First-principles data

Mo (space group Im3̄m, #229), suspended (111)-oriented film, 1.82 nm in thickness,, 20 atomic layers; RPBE on rescaled r2SCAN geometries (remark: this method missed its lab check on elements' work functions); workfunction ϕ 3.79 eV